First-principles data

formula	symmetry	case	method	result
ZrSe2	Fd-3m	-	r²SCAN with independent particles and r²SCAN's gap, where absorption reaches 1 per μm	optical absorption edge taken at α = 1 μm⁻¹ 0.55 eV
BaGaSbO	Cmcm, #63	-	hybrid DFT (HSE06)	calculated band gap 0.49 eV
LiMg2Ge	Fm-3m, #225	-	r²SCAN, for the best-conducting or the mean polarisation	lowest plasmon excitation energy (polarization-averaged or polarized along the best-conducting direction) 12.91 eV
SrMn2P2	P-3m1, #164	-	r²SCAN+rVV10	hole effective mass in the heaviest direction 1.71 mₑ; VB1–VB2 splitting at the VBM 0.00 eV; smallest vertical gap to the next band up among states near the conduction band edge 1.07 eV; minimum energy spacing between the highest and second-highest valence bands near the band edge 0.00 eV; absolute CBM offset between spin channels 0.00 eV; energy separation between the VBM and the opposite-spin valence band edge 0.00 eV
CdGaPS	R3m, #160	-	r²SCAN with independent particles and HSE06's gap, where absorption reaches 1 per μm	optical absorption edge taken at α = 1 μm⁻¹ 2.19 eV
Zn2InGe2As5	C222_1, #20	-	r²SCAN+rVV10 with independent particles and HSE06's gap, where absorption reaches 1 per μm	optical absorption edge taken at α = 1 μm⁻¹ 0.98 eV
SbTe2	P-3m1, #164	-	r²SCAN+rVV10	volume-normalized absorption cross-section of a small spherical particle in water, averaged over λ = 700–1350 nm 9.1 μm² per μm³; volume-normalized absorption cross-section of a small spherical particle in water, averaged over λ = 400–700 nm 7.1 μm² per μm³
MgZrNi2Bi2	Pmn2_1, #31	-	r²SCAN+rVV10	volume 19.8 Å³/atom
ScCo2Al	Fm-3m, #225	-	DFT (r2SCAN)	volume 13.1 Å³/atom
HgNbO3	P-31m, #162	-	r²SCAN+D4	total magnetic moment per atom 0.00 μB/atom
CsPbSb	Cmc2_1, #36	temperature: 600, doping: 20	DFT (r2SCAN)	electron m*_cond at n = 10²⁰ cm⁻³ and 600 K 0.60 mₑ; n-type N_v*K* at 600 K and a carrier density of 10²⁰ cm⁻³ 2.3; maximum n-type power factor along the best axis at 600 K (τ = 10 fs) 45.9 μW/(cm K²); conductivity effective mass at a hole concentration of 10²⁰ cm⁻³ and 600 K 0.54 mₑ; Fermi surface complexity factor at 600 K for a hole concentration of 10²⁰ cm⁻³ 1.7; peak thermoelectric power factor (PF) for holes along the most favourable axis at 600 K with a constant relaxation time of 10 fs 18.4 μW/(cm K²)
Zn2SeCl2	P-4m2	-	G0W0 with spin-orbit coupling	calculated band gap 3.53 eV
Cs5Pb3F11	Ima2, #46	-	hybrid DFT (HSE06)	calculated smallest direct band-gap energy E_g,dir 5.03 eV
KAgF4 (potassium tetrafluoroargentate(III))	I4/mcm, #140	-	r²SCAN+rVV10	calculated smallest direct band-gap energy E_g,dir 2.26 eV
GeMoN2S	P3m1	-	DD-r²SCANH with spin-orbit coupling	excess of the smallest direct bandgap over the fundamental bandgap at the DD-r2SCANH level 0.43 eV
Ca2YOF5	Imm2	-	DFT (r2SCAN)	volume 13.3 Å³/atom
Au2Se	Pn-3m, #224	-	DFT (r2SCAN)	high-frequency dielectric constant 6.54; lowest optical phonon frequency ω_opt(Γ) 22 cm⁻¹; highest Γ-point phonon frequency including LO–TO splitting 271 cm⁻¹; dielectric factor 1/ε∞ − 1/ε0 in the Fröhlich coupling 0.0080
Ba2CoS3	Pnma, #62	-	DFT (r2SCAN)	calculated band gap 1.23 eV
CsAc2CuSe3S	Cmcm, #63	-	hybrid DFT (HSE06)	calculated smallest direct band-gap energy E_g,dir 2.13 eV
CaSiN2 (calcium silicon nitride)	I-42d, #122	-	DFT (r2SCAN)	hole effective mass in the heaviest direction 5.92 mₑ; VB1–VB2 splitting at the VBM 0.00 eV; smallest vertical gap to the next band up among states near the conduction band edge 0.51 eV; minimum energy spacing between the highest and second-highest valence bands near the band edge 0.00 eV
thortveitite-type Cd2As2O7	C2/m	-	DFT (r2SCAN)	calculated Kane energy parameter of the lowest vertical band-to-band transition 1.34 eV
BeZnSi	F-43m, #216	-	DFT (r2SCAN)	volume 14.5 Å³/atom
NaRaF3	R-3c, #167	-	DFT (r2SCAN)	high-frequency dielectric constant 2.38
Sr4H4I3Cl	Pmm2	-	r²SCAN+rVV10	formation energy -1.49 eV/atom